DFT results

| formula | symmetry | system | functional | remark | result |
|---|---|---|---|---|---|
| S₈TaVW₂ | Imm2, #44 | - | rev-vdW-DF2 | - | ΔHf -1.04 eV atom⁻¹ |
| AsGe₂P | Amm2, #38 | - | DFT-r2SCAN | - | ΔHf 0.09 eV atom⁻¹ |
| NbW3Se5Te3 | P3m1 | +1.5% uniaxial strain along [0001] | DFT-HSE06 | - | density of electronic states g(E) within roughly 0.4 eV on either side of the Fermi level 0.203 states/eV per atom |
| Ge₂V | I4/mmm, #139 | - | PET-OMat-S (machine-learned potential) | - | Voigt–Reuss–Hill shear modulus 88.87 GPa; E_Hill 217.2 GPa; C11 199.8 GPa; C12 125.0 GPa; C13 75.56 GPa; C33 222.9 GPa |
| Al₅Sr₂Zn₃ | P4̄m2, #115 | biaxial ε∥ = -3%, (110) plane | PBEsol+D3(BJ) | doubtful | density of electronic states g(E) within roughly 0.2 eV on either side of the Fermi level 0.345 states/eV per atom |
| Ag₉FeZn₂ | P4/mmm, #123 | - | DFT-r2SCAN | - | calculated bandgap energy 0.00 eV |
| AgAl₅ | P4/mmm, #123 | - | EAM (force field) | - | atomic volume 16.6 A^3/atom |
| F₅K₂Mn | P4/mmm, #123 | - | DFT-PBEsol | not the ground state | largest local spin magnetic moment μ_spin 3.644 μ_B |